DFT results

With PBEsol on HSE06 geometries, we obtain for interstitial H (charge +1; 1.5 Å into the amorphous SiO2 from the interface at the Si face (0001) of 4H-SiC; nearest its centre are H at 0.0 Å, C at 1.1 Å and H at 1.7 Å) in a stack of nitrided 4H-SiC/SiO₂ stack with (0001) and (000-1) interfaces (remark: atoms' shifts narrowly missed their lab check; one small model of the interface; includes a wider rearrangement of the stack; atoms move off their sites) an initial-state C 1s binding-energy shift caused by the defect (one atom 1.1 Å from the defect's centre) of -0.35 eV, an initial-state Si 2p binding-energy shift caused by the defect (one atom 2.5 Å from the defect's centre, the lower in value of 2 sorts there) of 0.29 eV, an initial-state Si 2p binding-energy shift caused by the defect (one atom 2.5 Å from the defect's centre, the higher in value of 2 sorts there) of 0.58 eV, an initial-state O 1s binding-energy shift caused by the defect (one atom 2.5 Å from the defect's centre) of 0.31 eV, an initial-state C 1s binding-energy shift caused by the defect (one atom 2.8 Å from the defect's centre) of 2.42 eV and an initial-state Si 2p binding-energy shift caused by the defect (one atom 3.0 Å from the defect's centre) of 0.73 eV.